DFT results

HfPd3Al2 [#164], substitutional gold impurity at the palladium site (next to 7 Al, 1 Hf and 6 Pd), 1 out of 18; DFT-HSE06 (remark: doubtful: it includes the strain energy of another functional's geometry); substitution energy E_sub: 1.19 eV
Zr3Sn, (001) film, about 10 Å thick, with Ge for the outermost Sn; MGGAC; E_vac − EF: 4.00 eV
Sc3BSn [R-3m], Sb substituting for Sn, 1 in 7; DFT-r2SCAN; cell length a: 6.569 Å; c lattice constant: 8.047 Å; avg. dopant–NN distance (12 neighbors): 3.302 Å; volume change per atom: -0.162 %
ordered Ge0.75Si0.25 [#63], substitutional lead impurity at the germanium site (next to 4 Ge), 1 out of 24; r2SCANh+SOC; calculated width of the largest electronic gap close to EF: 0.650 eV; calculated highest occupied to lowest unoccupied eigenvalue gap: 0.650 eV
delta-Al3Ni2; PBEsol+DMFT; max. long-lived d moment (PM state): 0.022 μB; max. d-shell μ_inst: 0.938 μB
MnNiF6 [#148]; PBEsol+SOC; largest atomic spin magnetic moment: 2.770 μB; magnitude of the largest atomic orbital magnetic moment: 0.163 μB
Ba2Ti5O9 [#123], substitutional strontium impurity at the barium site, 1 out of 4; DFT-HSE06; D(E) averaged from about 0.4 eV below to about 0.4 eV above EF: 0.236 states/eV per atom
KScRu2O6 (100) surface [#44], 5.6 Å thin film; DFT-r2SCAN; average nearest-neighbor distance ⟨dNN⟩: 1.974 Å; slab thickness d between the centres of the outermost atoms: 4.677 Å; minimum interatomic distance: 1.816 Å
ordered Hf0.5Zr0.5Sb0.5As0.5 [#164]; DFT-HSE06; D(E) averaged from about 0.4 eV below to about 0.4 eV above EF: 0.232 states/eV per atom
La4Sb3O4 [#5], neutral lanthanum vacancy defect (site 2 of 3), 33-atom supercell, referenced to the pure elements; DFT-HSE06 (remark: doubtful: it includes the strain energy of another functional's geometry); ΔEf: 6.69 eV
ordered Ba0.5Ca0.5TaO3 [#123]; DFT-PBEsol; D(E) averaged from about 0.4 eV below to about 0.4 eV above EF: 0.242 states/eV per atom
HfZr2Se2Te4 [#1], substitutional iodine impurity at the tellurium site (site 1 of 4), 1 out of 16; r2SCAN+D3(BJ); substitution energy E_sub: -0.38 eV
Pb3CdSn2Se6 [#1], substitutional gallium impurity at the lead site (site 1 of 3), 1 out of 6; rev-vdW-DF2 (remark: doubtful: it includes the strain energy of another functional's geometry); substitution energy E_sub: 0.79 eV
IrNiSe4 [#12], substitutional sulfur impurity at the selenium site (next to 2 Ir and 1 Ni), 1 out of 24; r2SCAN+D3(BJ); cell length a: 11.77 Å; length of lattice vector b: 3.618 Å; c lattice constant: 6.251 Å; avg. dopant–NN distance (3 neighbors): 2.336 Å; volume change per atom: -0.606 %
Ca3Au3PSb2 [#189]; DFT-PBEsol; compression modulus: 72 GPa
TiSnPtSe6 [#149], sheet, number of layers: 1; rVV10; cleavage energy Ecl: 0.38 J m⁻²
FePtCu2 [P4mm]; DFT-r2SCAN; total magnetic moment per atom: 0.81 μB/atom
InNbO4 [#13]; PBEsol+DMFT; max. long-lived d moment (PM state): 0.017 μB; max. d-shell μ_inst: 1.354 μB
ordered ZnGe0.5Si0.5N2 [#82], substitutional indium impurity at the germanium site, 1 out of 4; mBJ; net spin magnetisation per cell: 1 μB; largest atomic spin magnetic moment: 0.158 μB
BaAg2SiSe2Te2 [#5], neutral barium vacancy defect, supercell of 32 atoms; BEEF-vdW; calculated width of the largest electronic gap close to EF: 0.815 eV; calculated highest occupied to lowest unoccupied eigenvalue gap: 0.000 eV
HP3-SiS2, substitutional magnesium impurity at the silicon site, 1 out of 8; DFT-r2SCAN; cell length a: 5.420 Å; c lattice constant: 9.196 Å; avg. dopant–NN distance (4 neighbors): 2.422 Å; volume change per atom: 1.051 %
ordered In0.6Ga0.4P0.4As0.6 [#8]; DFT-HSE06; cell length a: 7.173 Å; length of lattice vector b: 4.142 Å; c lattice constant: 17.16 Å; density: 5.069 g/cm³; average nearest-neighbor distance ⟨dNN⟩: 2.506 Å; avg. distance from Ga to its 4 NNs: 2.491 Å
BaZnGa [#62], neutral zinc vacancy defect, supercell of 24 atoms; DFT-HSE06; D(E) averaged from about 0.4 eV below to about 0.4 eV above EF: 0.525 states/eV per atom
body-centered cubic V (111) surface, 12.0 Å thin film; r2SCAN+D3(BJ); E_vac − EF: 3.78 eV [measured: V (Im-3m): work function = 4.44 eV (contact potential)]